{"formula": "Zr2Ru3Sn", "sg": "P-3m1", "xc": "PBEsol", "remark": "doubtful: the gap is so narrow that the bands may be crossed or inverted", "computed band gap [eV]": 0.06}
{"formula": "Ca4NSbTe", "sg": "Cmcm", "xc": "HSE06", "computed band gap [eV]": 1.42}
{"formula": "B3P2Sb", "sg": "Imm2", "xc": "DD-RSH-CAM", "computed band gap [eV]": 1.14}
{"formula": "tetragonal silicon disulfide", "sg": "I-42d", "case": "under uniaxial strain of +2.25% in the [110] direction, other dimensions fixed", "xc": "r2SCAN", "computed band gap [eV]": 3.64}